With DD-RSH-CAM, we obtain for ZnN6 [C2] (+3% uniaxial strain along [100], other dimensions held) a calculated lowest direct band-gap energy E_dir of 7.097 eV. Calculations on Rb4SSe [P4/mmm] with vdW-DF-cx (remark: doubtful) yield a reciprocal of the direction-averaged inverse hole effective mass of 2.622 m₀.